HSE06 on r2SCAN geometries gives an O atom (bonded to 1 In and 2 Ga; 2.51 Å from the defect) at an O vacancy (charge +2; the missing O was bonded to 3 In; nearest metals In at 1.9 Å, In at 2.3 Å, In at 2.4 Å, In at 3.1 Å and Ga at 3.2 Å) in amorphous In-Ga oxide (In:Ga = 1:1) (remark: such values missed their lab check; a learned potential made the glass) a quadrupole coupling C_Q of ¹⁷O of 4.26 MHz.
LAK on r2SCAN geometries predicts that an O atom (bonded to 1 Ga and 3 Zn at 1.91 to 2.05 Å) in non-crystalline Ga-Zn oxide of metal composition Ga:Zn = 1:5 (quenched structure 2, no defects) (remark: such values missed their lab check; a learned potential made the glass; the sign means little, as η is near 1) has a quadrupole coupling C_Q of ¹⁷O of -3.18 MHz.
r2SCAN with semicore states gives an O atom (bonded to 1 In and 2 Ga at 1.88 to 2.14 Å) in amorphous InGaZnO4 (cooled at 3 K/ps) (defect-free, quenched sample 5) (remark: such values missed their lab check; a learned potential made the glass) a quadrupole coupling C_Q of ¹⁷O of 3.44 MHz.
DFT (r2SCAN) gives an O atom (bonded to 1 In and 2 Zn; 2.69 Å from the defect) at interstitial H (charge -1; as a hydroxyl; nearest metals Zn at 2.6 Å, In at 2.7 Å, In at 2.7 Å, Zn at 2.9 Å and In at 2.9 Å) in amorphous oxide with a metal composition of In:Ga:Zn = 2:1:2 (remark: such values missed their lab check; a learned potential made the glass; it may ionize in a larger cell; metals trap two of the electrons, and in HSE06 such forms are almost never as stable as charge +1) a quadrupole coupling C_Q of ¹⁷O of 3.58 MHz and a field-gradient asymmetry η of 0.71.
LAK on r2SCAN geometries predicts that an O atom (bonded to 3 In; to 3 In and 1 Zn without the defect; 2.99 Å from the defect) at an O vacancy (charge 0; the missing O was bonded to 2 In and 1 Zn; nearest metals Zn at 1.7 Å, In at 1.7 Å, In at 2.1 Å, In at 3.2 Å and In at 3.4 Å) in non-crystalline In-Zn oxide of metal composition In:Zn = 1:1 (remark: such values missed their lab check; a learned potential made the glass) has a quadrupole coupling C_Q of ¹⁷O of 4.43 MHz.
r2SCAN with semicore states gives an O atom (bonded to 2 In and 2 Zn at 2.05 to 2.20 Å) in non-crystalline In-Zn oxide of metal composition In:Zn = 1:2 (quenched structure 2, no defects) (remark: such values missed their lab check; a learned potential made the glass) a quadrupole coupling C_Q of ¹⁷O of 2.97 MHz.
LAK on r2SCAN geometries gives an O atom (bonded to 2 Ga and 1 Zn; 2.48 Å from the defect) at interstitial H (charge -1; as H on metal; nearest metals Ga at 1.5 Å, Ga at 2.3 Å, Zn at 2.5 Å, Zn at 3.0 Å and Ga at 3.1 Å) in amorphous oxide with a metal composition of In:Ga:Zn = 1:1:4 (remark: such values missed their lab check; a learned potential made the glass; usually not the lowest form at this charge) a quadrupole coupling C_Q of ¹⁷O of 5.86 MHz.
HSE06 on r2SCAN geometries predicts that an O atom (bonded to 2 In and 1 Ga; 2.85 Å from the defect) at an O vacancy holding two H (charge 0; as two H on metals; the missing O was bonded to 1 In, 1 Ga and 2 Zn; nearest metals In at 1.9 Å, Ga at 2.0 Å, Zn at 2.1 Å, Zn at 2.2 Å and Zn at 3.6 Å) in amorphous oxide with a metal composition of In:Ga:Zn = 2:1:1 (remark: such values missed their lab check; a learned potential made the glass) has a quadrupole coupling C_Q of ¹⁷O of 5.50 MHz.
DFT (r2SCAN) gives an O atom (bonded to 3 In and 1 Zn; 3.05 Å from the defect) at interstitial H (charge -1; as a hydroxyl; nearest metals In at 2.4 Å, Zn at 2.5 Å, In at 2.5 Å, In at 2.8 Å and In at 2.9 Å) in amorphous oxide with a metal composition of In:Ga:Zn = 4:1:1 (remark: such values missed their lab check; a learned potential made the glass; metals trap two of the electrons, and in HSE06 such forms are almost never as stable as charge +1; includes a lasting rearrangement of the glass) a quadrupole coupling C_Q of ¹⁷O of 1.32 MHz and a field-gradient asymmetry η of 0.46.
DFT (r2SCAN) gives an O atom (bonded to 2 In and 1 Zn at 1.97 to 2.07 Å) in amorphous oxide with a metal composition of In:Ga:Zn = 5:1:3 (quenched structure 4, no defects) (remark: such values missed their lab check; a learned potential made the glass) a quadrupole coupling C_Q of ¹⁷O of 5.05 MHz and a field-gradient asymmetry η of 0.49.
DFT (r2SCAN) gives an O atom (bonded to 2 Ga and 1 Zn; 3.45 Å from the defect) at an O vacancy (charge +2; the missing O was bonded to 1 In and 2 Zn; nearest metals In at 2.3 Å, Zn at 2.6 Å, Zn at 2.9 Å, Zn at 2.9 Å and Zn at 3.1 Å) in amorphous In-Ga-Zn oxide (In:Ga:Zn = 1:3:6) (remark: such values missed their lab check; a learned potential made the glass) a quadrupole coupling C_Q of ¹⁷O of 4.70 MHz and a field-gradient asymmetry η of 0.87.
LAK on r2SCAN geometries gives an O atom (bonded to 2 Ga and 1 Zn; 2.77 Å from the defect) at an O vacancy holding one H (charge -1; as H on metal; the missing O was bonded to 3 Ga; nearest metals Ga at 1.3 Å, Ga at 2.0 Å, Ga at 2.4 Å, Ga at 3.0 Å and Ga at 3.5 Å) in non-crystalline Ga-Zn oxide of metal composition Ga:Zn = 5:1 (remark: such values missed their lab check; a learned potential made the glass; metals trap two of the electrons, and in HSE06 such forms are almost never as stable as charge +1) a quadrupole coupling C_Q of ¹⁷O of -4.53 MHz.
DFT (r2SCAN) predicts that an O atom (bonded to 1 In, 1 Ga and 1 Zn; 3.30 Å from the defect) at an O vacancy (charge 0; the missing O was bonded to 2 In and 2 Zn; nearest metals In at 1.7 Å, Zn at 2.1 Å, In at 2.2 Å, Zn at 2.6 Å and Ga at 3.2 Å) in amorphous In-Ga-Zn oxide (In:Ga:Zn = 3:1:1) (remark: such values missed their lab check; a learned potential made the glass) has a quadrupole coupling C_Q of ¹⁷O of 4.61 MHz and a field-gradient asymmetry η of 0.75.
LAK on r2SCAN geometries predicts that an O atom (bonded to 1 In, 1 Ga and 2 Zn; 3.12 Å from the defect) at an O vacancy holding one H (charge +1; as H on metal; the missing O was bonded to 2 In, 1 Ga and 1 Zn; nearest metals Zn at 1.8 Å, In at 2.0 Å, In at 2.1 Å, Ga at 2.8 Å and Ga at 3.5 Å) in amorphous oxide with a metal composition of In:Ga:Zn = 3:1:2 (remark: such values missed their lab check; a learned potential made the glass; the sign means little, as η is near 1) has a quadrupole coupling C_Q of ¹⁷O of -2.83 MHz.
DFT (r2SCAN) predicts that an O atom (bonded to 1 Ga and 2 Zn at 1.84 to 1.93 Å) (the lower in coupling of 2 such) in amorphous In-Ga-Zn oxide (In:Ga:Zn = 1:1:2) (defect-free, quenched sample 5) (remark: such values missed their lab check; a learned potential made the glass) has a quadrupole coupling C_Q of ¹⁷O of 4.26 MHz and a field-gradient asymmetry η of 0.59.
DFT (r2SCAN) gives an O atom (bonded to 3 Ga; 2.31 Å from the defect) at interstitial H (charge +1; as a hydroxyl; nearest metals In at 2.7 Å, Ga at 2.9 Å, In at 2.9 Å, Ga at 3.2 Å and Ga at 3.3 Å) in amorphous oxide with a metal composition of In:Ga:Zn = 1:2:1 (remark: such values missed their lab check; a learned potential made the glass; includes a lasting rearrangement of the glass) a quadrupole coupling C_Q of ¹⁷O of 5.34 MHz and a field-gradient asymmetry η of 0.30.
HSE06 on r2SCAN geometries gives an O atom (bonded to 3 Ga; 3.19 Å from the defect) at an O vacancy holding two H (charge +2; as one H on metal and a hydroxyl; the missing O was bonded to 2 Ga and 1 Zn; nearest metals Ga at 1.7 Å, Ga at 2.1 Å, Zn at 2.2 Å, Zn at 3.3 Å and Zn at 3.5 Å) in non-crystalline Ga-Zn oxide of metal composition Ga:Zn = 1:1 (remark: such values missed their lab check; a learned potential made the glass) a quadrupole coupling C_Q of ¹⁷O of 5.58 MHz.
r2SCAN with semicore states gives an O atom (bonded to 2 Ga and 1 Zn at 1.81 to 1.93 Å) in amorphous Ga-Zn oxide (Ga:Zn = 2:1) (defect-free, quenched sample 2) (remark: such values missed their lab check; a learned potential made the glass) a quadrupole coupling C_Q of ¹⁷O of 5.88 MHz.
LAK on r2SCAN geometries gives an O atom (bonded to 2 In and 2 Ga at 1.91 to 2.27 Å) in non-crystalline In-Ga oxide of metal composition In:Ga = 3:1 (quenched structure 1, no defects) (remark: such values missed their lab check; a learned potential made the glass) a quadrupole coupling C_Q of ¹⁷O of -2.00 MHz.
DFT (r2SCAN) predicts that an O atom (bonded to 4 Zn at 1.94 to 2.03 Å) in amorphous Ga-Zn oxide (Ga:Zn = 1:2) (defect-free, quenched sample 2) (remark: such values missed their lab check; a learned potential made the glass) has a quadrupole coupling C_Q of ¹⁷O of -1.97 MHz and a field-gradient asymmetry η of 0.74.
HSE06 on r2SCAN geometries gives an O atom (bonded to 1 In, 1 Ga and 1 Zn; 3.29 Å from the defect) at an O vacancy holding one H (charge -1; as H on metal; the missing O was bonded to 2 In, 1 Ga and 1 Zn; nearest metals In at 2.1 Å, Zn at 2.1 Å, Ga at 2.1 Å, In at 2.2 Å and Zn at 3.3 Å) in amorphous In-Ga-Zn oxide (In:Ga:Zn = 2:1:3) (remark: such values missed their lab check; a learned potential made the glass; metals trap two of the electrons, and in HSE06 such forms are almost never as stable as charge +1; includes a lasting rearrangement of the glass) a quadrupole coupling C_Q of ¹⁷O of 5.31 MHz.
HSE06 on r2SCAN geometries gives an O atom (bonded to 4 In at 2.14 to 2.45 Å) in non-crystalline In-Ga oxide of metal composition In:Ga = 2:1 (quenched structure 1, no defects) (remark: such values missed their lab check; a learned potential made the glass) a quadrupole coupling C_Q of ¹⁷O of -2.35 MHz.
LAK on r2SCAN geometries predicts that an O atom (bonded to 3 Ga; 3.60 Å from the defect) at an O vacancy (charge +2; the missing O was bonded to 3 Ga; nearest metals Ga at 2.4 Å, Ga at 2.4 Å, Ga at 3.0 Å, Ga at 3.2 Å and Ga at 3.5 Å) in amorphous-phase Ga2O3 (remark: such values missed their lab check; a learned potential made the glass; includes a lasting rearrangement of the glass) has a quadrupole coupling C_Q of ¹⁷O of 5.60 MHz.
HSE06 on r2SCAN geometries gives an O atom (bonded to 4 Zn; 3.07 Å from the defect) at an O vacancy (charge 0; the missing O was bonded to 2 In and 1 Zn; nearest metals Zn at 1.6 Å, In at 1.9 Å, In at 2.3 Å, Zn at 2.7 Å and Zn at 3.1 Å) in amorphous In-Zn oxide (In:Zn = 1:3) (remark: such values missed their lab check; a learned potential made the glass; it may ionize in a larger cell) a quadrupole coupling C_Q of ¹⁷O of 2.79 MHz.